Calculations on the reaction Sn* + 4 F* + Hdmae(g) → Sn vacancy + SnF3(dmae)(g) + HF(g) (dmae = 2-dimethylaminoethoxide) at a top Sn atom (originally bonded to 5 O and 1 F) on SnO2(110) (rutile, fluorinated, F coverage 9.3 nm⁻²) (1.29 nm² slab cell) with rev-vdW-DF2//r2SCAN+rVV10 (remark: r2SCAN+rVV10 missed its lab check on which materials etch; sensitive to the slab's thickness) yield a ΔE_rxn per atom removed (overall reaction) of 3.91 eV.

Calculations on the reaction Cd* + 2 F* + 2 Zn(C2H5)2(g) → Cd vacancy + Cd(C2H5)2(g) + 2 ZnF(C2H5)(g) at a top Cd atom (originally bonded to 7 F) on CdF2(111) (1.50 nm² cell) with HSE06-D3(BJ)//r2SCAN+rVV10 (remark: r2SCAN+rVV10 missed its lab check on which materials etch) yield a ΔE_rxn per atom removed (overall reaction) of 3.26 eV.